Simulation summary

The reaction O-H* + HfCp(OMe)3 → O-Hf(C5H5)(OMe)2* + MeOH (HfCp(OMe)3 = (cyclopentadienyl)trimethoxohafnium) at a full inhibitor layer of butanethiol (bound by BuSH + OH* → C4H9S* + H2O; 3.3 per nm²), less one molecule per cell, on amorphous HfO2 with 6.7 OH per nm² (1.19 nm² cell, gas at 10 Pa) was studied in transition-state theory on HSE06-D3(BJ)//r²SCAN+rVV10 (remark: not checked against measurements; one patch of a glass that a learned potential made; with estimated vibrations), where its log10 of the net rate per site in s⁻¹ at 150 °C, ignoring competing reactions equals 4.1, its log10 of the net rate per site in s⁻¹ at 250 °C, ignoring competing reactions equals 3.6 and its log10 of the net rate per site in s⁻¹ at 350 °C, ignoring competing reactions equals 2.3.
The reaction [C2H6N]* + Mo(cht)(CO)3 → [C2H6N]Mo(cht)(CO)2* + CO (Mo(cht)(CO)3 = tricarbonyl(cycloheptatriene)molybdenum) at a full inhibitor layer of bis(dimethylamino)dimethylsilane (bound by SiMe2(NMe2)2 → SiC4H12N* + C2H6N*; 1.1 per nm²), less one molecule per cell, on TiN (100), bare (supercell area of 1.78 nm²) was studied in optB88-vdW//r²SCAN+rVV10 (remark: not checked against measurements; a spectator ligand has slipped on or left its metal; an unconfirmed saddle; other bonds change too), where its apparent activation energy relative to the separated reactants equals 0.75 eV and its activation energy from the adsorbed state equals 2.67 eV.